Calculated properties

Calculations on Rb2Na2ZrS3Se in P1 (on the lattice of Cs2Na2ZrS3Se) with r²SCAN yield a mean distance to the closest neighbouring atom of 2.728 angstrom and an avg. 1NN shell distance (Rb site) of 3.816 angstrom.
With PBEsol, we obtain for Hg6S2Te3Se in Cm (remark: doubtful) a mean distance to the closest neighbouring atom of 2.642 angstrom, an a of 22.93 angstrom and a c of 7.621 angstrom.
With r²SCAN, we obtain for rhombohedral KNbO3 in R3m (+2% biaxial strain in the (0001) plane, other dimensions held) a mean distance to the closest neighbouring atom of 2.062 angstrom, a shortest bond length from O to its first coordination sphere of 1.884 angstrom and a longest O–neighbour distance in the first coordination sphere of 2.207 angstrom.
Calculations on 2H-WSe2 in P63/mmc (+5.4% shear strain between [11-20] and [0001]) with r²SCAN+D3(BJ) yield a mean distance to the closest neighbouring atom of 2.527 angstrom, a shortest bond length from W to its first coordination sphere of 2.527 angstrom and a longest W–neighbour distance in the first coordination sphere of 2.532 angstrom.
With HSE06, we obtain for FrRb2Ag3As2 in R-3m (on the lattice of FrRb2Ag3Sb2) a mean distance to the closest neighbouring atom of 3.087 angstrom and a ⟨d⟩ from the As site to its 3 NNs of 2.573 angstrom.
With r²SCAN, we obtain for AcZn2VN4 in I-42m (+2% uniaxial strain along [001], other dimensions held) a mean distance to the closest neighbouring atom of 1.986 angstrom, a shortest bond length from Zn to its first coordination sphere of 2.101 angstrom and a longest Zn–neighbour distance in the first coordination sphere of 2.101 angstrom.
With r²SCAN, we obtain for LaNiGe2Sn in I4mm (on the lattice of LaPtGe2Sn) a mean distance to the closest neighbouring atom of 2.638 angstrom and a ⟨d⟩ from the Ni site to its 5 NNs of 2.486 angstrom.
Calculations on Sn3SSe5 in P3m1 (on the lattice of Pt3SSe5) with r²SCAN+D3(BJ) yield a mean distance to the closest neighbouring atom of 2.612 angstrom and a ⟨d⟩ from the Sn site to its 6 NNs of 2.618 angstrom.
With r²SCAN, we obtain for ordered GaP0.4Sb0.6 in I-4m2 (on the lattice of Al5P2Sb3) a mean distance to the closest neighbouring atom of 2.520 angstrom and a ⟨d⟩ from the Ga site to its 4 NNs of 2.555 angstrom.
With r²SCAN, we obtain for NaCaSeCl in R3m (on the lattice of NaSrSeCl) a mean distance to the closest neighbouring atom of 2.959 angstrom and a ⟨d⟩ from the Ca site to its 6 NNs of 2.972 angstrom.
With r²SCAN, we obtain for Pb2Cd2SSe3 in R3m (on the lattice of Sn2Cd2SSe3) a mean distance to the closest neighbouring atom of 2.868 angstrom and a ⟨d⟩ from the Pb site to its 6 NNs of 2.991 angstrom.
With r²SCAN, we obtain for CaAgGa3 in I-4m2 (on the lattice of CaMgGa3) a mean distance to the closest neighbouring atom of 2.728 angstrom and a ⟨d⟩ from the Ag site to its 8 NNs of 2.828 angstrom.
Calculations on L12 Pt3Ag (+2% uniaxial strain along [110], other dimensions held) with r²SCAN yield a mean distance to the closest neighbouring atom of 2.806 angstrom, a shortest bond length from Ag to its first coordination sphere of 2.806 angstrom and a longest Ag–neighbour distance in the first coordination sphere of 2.862 angstrom.
With r²SCAN, we obtain for TaVPt6 in Cmmm (+2.4% biaxial strain in the (001) plane, other dimensions held) a mean distance to the closest neighbouring atom of 2.754 angstrom, a shortest bond length from Pt to its first coordination sphere of 2.746 angstrom and a longest Pt–neighbour distance in the first coordination sphere of 2.845 angstrom.
With r²SCAN, we obtain for rocksaline MgMoN2 (+4.5% shear strain between [0001] and [11-20]) a mean distance to the closest neighbouring atom of 2.094 angstrom, a shortest bond length from N to its first coordination sphere of 2.093 angstrom and a longest N–neighbour distance in the first coordination sphere of 2.213 angstrom.
With r²SCAN, we obtain for CaCd2As2 in I4/mmm (on the lattice of CaAg2As2) a mean distance to the closest neighbouring atom of 2.755 angstrom and a ⟨d⟩ from the Cd site to its 8 NNs of 2.843 angstrom.
With r²SCAN, we obtain for FeN4 in P-1 (-3% biaxial strain in the (001) plane, other dimensions held) a mean distance to the closest neighbouring atom of 1.427 angstrom, a shortest bond length from N to its first coordination sphere of 1.308 angstrom and a longest N–neighbour distance in the first coordination sphere of 1.472 angstrom.
With HSE06, we obtain for YSc3Ga2N6 in P2/m (on the lattice of YSc3In2N6) a mean distance to the closest neighbouring atom of 2.213 angstrom and a ⟨d⟩ from the Ga site to its 6 NNs of 2.305 angstrom.
With r²SCAN, we obtain for MgBeZnSe3 in P3m1 (+1.2% shear strain between [1-100] and [0001]) a mean distance to the closest neighbouring atom of 2.364 angstrom, a shortest bond length from Mg to its first coordination sphere of 2.498 angstrom and a longest Mg–neighbour distance in the first coordination sphere of 2.561 angstrom.
Calculations on CaAl2C2 in P-3m1 (-3.6% biaxial strain in the (0001) plane, other dimensions held) with r²SCAN yield a mean distance to the closest neighbouring atom of 2.115 angstrom, a shortest bond length from Ca to its first coordination sphere of 2.635 angstrom and a longest Ca–neighbour distance in the first coordination sphere of 2.984 angstrom.
With r²SCAN, we obtain for MoSiN2 in P3m1 (on the lattice of MoAlN2) a mean distance to the closest neighbouring atom of 1.843 angstrom and a ⟨d⟩ from the Si site to its 4 NNs of 1.782 angstrom.
Calculations on Sr2TiNbO6 in I4/m (+3% uniaxial strain along [110], other dimensions held) with r²SCAN yield a mean distance to the closest neighbouring atom of 2.142 angstrom, a shortest bond length from Nb to its first coordination sphere of 1.999 angstrom and a longest Nb–neighbour distance in the first coordination sphere of 2.046 angstrom.
Calculations on Zr5Ni3 in P4/mmm (on the lattice of Ti5Ni3) with PBEsol yield a mean distance to the closest neighbouring atom of 2.548 angstrom and an avg. 1NN shell distance (Zr site) of 2.787 angstrom.
With r²SCAN, we obtain for ordered AlAs0.8Sb0.2 in I-4m2 (+1% uniaxial strain along [001], other dimensions held) a mean distance to the closest neighbouring atom of 2.497 angstrom, a shortest bond length from Al to its first coordination sphere of 2.482 angstrom and a longest Al–neighbour distance in the first coordination sphere of 2.626 angstrom.
With r²SCAN, we obtain for CuAl7 in P-1 (on the lattice of AgAl7) a mean distance to the closest neighbouring atom of 2.789 angstrom and a ⟨d⟩ from the Cu site to its 12 NNs of 2.823 angstrom.
With r²SCAN, we obtain for HfGe3O8 in P2/m (on the lattice of HfTi3O8) a mean distance to the closest neighbouring atom of 1.963 angstrom and a ⟨d⟩ from the Ge site to its 6 NNs of 1.958 angstrom.
With r²SCAN, we obtain for AgNi2AlO4 in I-42m (+2.4% biaxial strain in the (110) plane, other dimensions held) a mean distance to the closest neighbouring atom of 1.896 angstrom, a shortest bond length from Ag to its first coordination sphere of 2.351 angstrom and a longest Ag–neighbour distance in the first coordination sphere of 2.370 angstrom.
Calculations on Ga4Al3P3Sb4 in R3m (+6.75% shear strain between [0001] and [1-100]) with r²SCAN yield a mean distance to the closest neighbouring atom of 2.463 angstrom, a shortest bond length from Al to its first coordination sphere of 2.366 angstrom and a longest Al–neighbour distance in the first coordination sphere of 2.674 angstrom.
With r²SCAN, we obtain for wurtzite SiC (+1.5% biaxial strain in the (11-20) plane, other dimensions held) a mean distance to the closest neighbouring atom of 1.896 angstrom, a shortest bond length from C to its first coordination sphere of 1.896 angstrom and a longest C–neighbour distance in the first coordination sphere of 1.922 angstrom.
With PBEsol, we obtain for Zn2Cu in P4/nmm (on the lattice of Ag2Cu) a mean distance to the closest neighbouring atom of 2.672 angstrom and an avg. 1NN shell distance (Zn site) of 2.835 angstrom.
With HSE06, we obtain for chalcopyrite CuAlTe2 (-2.4% biaxial strain in the (001) plane, other dimensions held) a mean distance to the closest neighbouring atom of 2.567 angstrom, a shortest bond length from Al to its first coordination sphere of 2.598 angstrom and a longest Al–neighbour distance in the first coordination sphere of 2.598 angstrom.
With r²SCAN, we obtain for La2TeSeH2 in P-6m2 (on the lattice of Lu2TeSeH2) a mean distance to the closest neighbouring atom of 2.455 angstrom and a ⟨d⟩ from the La site to its 3 NNs of 2.208 angstrom.